First-principles data

compound & case & theory & formation energy with Fermi level at valence band top (charge +2) [eV] & formation energy with Fermi level at valence band top (charge +1) [eV] & formation energy with Fermi level at valence band top (charge -1) [eV] & formation energy with Fermi level at valence band top (charge -2) [eV] \\
\hline
monoclinic NbAlO4 & Al_Nb, under the most favorable growth conditions for the defect & r2SCAN with HSE06 band edges & 1.71 & 1.85 & 5.32 & 7.92 \\